DFT results

amorphous oxide with a metal composition of In:Ga:Zn = 2:3:1, Ga atom (bonded to 5 O; 2.46 Å from the defect) at interstitial H (charge +1; as a hydroxyl; nearest metals Ga at 2.4 Å, Ga at 2.5 Å, Ga at 3.2 Å, Ga at 3.2 Å and In at 3.5 Å) by DFT (r2SCAN) (remark: not checked against measurements; a learned potential made the glass; includes a lasting rearrangement of the glass; without the cell's charged background, about 0.2 eV higher per unit of positive charge; with the core hole its sign may differ) => initial-state chemical shift of the Ga 1s binding energy from its mean in the defect-free film -0.12 eV, initial-state Ga 1s core-level binding energy shift relative to the same atom in the defect-free structure 0.13 eV
complex of one oxygen vacancy and 2 hydrogen atoms near the interface of amorphous Al2O3 on single-layer WSe2, d_int = 1.7 Å (in a-Al2O3, from interface #1) by HISS (remark: one site in one model; not checked against measurements) => binding energy against dissociation into 2 free H atoms (positive = bound), with charge 0 conserved 4.86 eV, binding energy (positive if bound) relative to 2 free H atoms (Fermi level at the CBM of monolayer WSe2) 4.86 eV
decomposition of adsorbed Ru(CO)5 to adsorbed Ru(CO)4 and adsorbed CO on Ru(0001) with 5.0 preadsorbed O atoms per nm², surface cell area 1.59 nm² by rev-vdW-DF2 => breaking Ru-O bond distance at the TS 2.70 angstrom, magnitude of the TS imaginary frequency with the slab atoms held fixed 54 cm⁻¹, Bader charge on the adsorbate in the transition state (net) -1.18 e, ΔZPE‡ (forward) -0.01 eV
amorphous oxide with a metal composition of In:Ga:Zn = 3:1:1, O atom (bonded to 3 In and 1 Zn; 2.82 Å from the defect) at an O vacancy (charge 0; the missing O was bonded to 2 In and 2 Zn; nearest metals In at 1.6 Å, In at 1.8 Å, Zn at 2.3 Å, Zn at 2.5 Å and Zn at 3.2 Å) by LAK on r2SCAN geometries (remark: such values missed their lab check; a learned potential made the glass; includes a lasting rearrangement of the glass) => electric quadrupole coupling constant C_Q of the O-17 nucleus -2.91 MHz